DFT results

orthorhombic CrIr<sub>5</sub> (0 1 0) in Cmmm, film thickness 11.4 Å
functional: r2SCAN
remark: doubtful: it includes the strain energy of another functional's geometry
surface energy σ: 2.94 J m-2